We ran PET-OMAD-S (machine-learned potential) on cubic LuCu2Li (Fm-3m) and found that its bulk modulus is 68 GPa. When rhombohedral BiIn2GaO6 (R3) is calculated with PET-MAD-S 1.6 (machine-learned potential), the bulk modulus is 151 GPa.